Computed values

When interstitial H near the interface of HfO2 on GaN(0001) (4.6 Å into the amorphous HfO2 from interface 2, the N face, (000-1), of GaN against HfO2, bonded to 1 O at charge +1, bonded to 3 Hf at charge -1) is calculated with HSE06 (remark: one site in one model; the H stays a proton, with its electrons on the stack's own atoms; this method missed its lab check), the isotropic 177Hf hyperfine parameter at the most spin-polarized atom in charge state 0 is 77.4 MHz. When an O vacancy with added H near the interface of amorphous HfO2 on amorphous SiO2 (model 2) (1.0 Å into the amorphous HfO2 from interface 1) is calculated with HSE06 (remark: one site in one model; the passivant doesn't stay bonded at the defect; its depth differs with its charge; this method missed its lab check), the isotropic 177Hf hyperfine parameter at the most spin-polarized atom in charge state +2 is 142.0 MHz.